First-principles data

We ran HSE06+D3(BJ) on Pd5SnSe2 in I4/mmm (+3% biaxial strain in the (001) plane) and found that its density of states within about 0.2 eV of the Fermi level is 0.412 states/eV per atom and its mean in-plane stress, positive in tension is 3.044 GPa. When rock salt indium arsenide (-1% biaxial strain in the (001) plane) is calculated with LDA, the density of states within about 0.2 eV of the Fermi level is 0.568 states/eV per atom and the mean Fermi velocity is 8.570 10⁵ m/s. We ran PBEsol+SOC on Nb1 Ti1 V1 W1 in F-43m, cubic (-0.75% biaxial strain in the (001) plane) and found that its density of states within about 0.2 eV of the Fermi level is 1.664 states/eV per atom and its mean Fermi velocity is 3.765 10⁵ m/s. When Rh5 Ta3 in Cmmm, orthorhombic (+0.8% biaxial strain in the (001) plane) is calculated with BEEF-vdW, the density of states within about 0.2 eV of the Fermi level is 0.856 states/eV per atom, the energy relative to the unstrained cell is 1.375 meV/atom and the mean in-plane stress, positive in tension is 1.901 GPa.